Within r2SCAN+rVV10, the reaction [C4H7O2]* + MoO2Cl2 → Cl* + [C4H7O2]MoO2Cl* at a full inhibitor layer of butanoic acid (bound by nPrCOOH → C4H7O2* + ½ H2; 5.6 per nm²) on clean TiN(100) (slab cell with a surface area of 1.78 nm²) (remark: not checked against measurements; from a constrained structure, not a true saddle; the adsorbed precursor is ionized, so this holds only at about one per cell; the constraint may raise the top) is found to have an ETS − EIS, with the adsorbed state as initial state (IS) of 1.76 eV.
The reaction C4H7O2* + H2O → nPrCOOH + OH* at a full inhibitor layer of butanoic acid (bound by nPrCOOH → C4H7O2* + ½ H2; 6.3 per nm²) on pristine Ru(0001) (1.57 nm² periodic slab, gas held at 10 Pa) was studied in transition-state theory on optB88-vdW//r2SCAN+rVV10 (remark: r2SCAN+rVV10 missed its lab check on layers' densities and losses; includes a rearrangement of the surface; the saddle may be that of another motion), where its Arrhenius activation energy for reaction from the adsorbed state (250 °C) equals 1.13 eV and its decadic logarithm of the rate coefficient in s⁻¹ for reaction out of the adsorbed state at 250 °C equals 2.4.